α-copper indium diselenide by r²SCAN+D4 -> heat of formation -0.55 eV atom⁻¹ [experimental value: formation enthalpy = -200 kJ/mol, or -0.52 eV/atom]